* Nb2WMoSe8 (space group Pmm2): r2SCAN+rVV10 density of states within about 0.4 eV of the Fermi level 0.439 states/eV per atom
* HoFeTl (space group No. 62): PBE lattice constant a 7.194 Å, lattice constant b 4.257 Å, lattice constant c 8.449 Å